First-principles data

Ca5Au2Pb4 (Pbam), (320) surface by r2SCAN -> E_surf 0.72 J/m2